formula, space group, functional, bulk modulus [GPa]
ordered Zr₀.₅Hf₀.₅Ru, P4/mmm, GGA-PBEsol, 206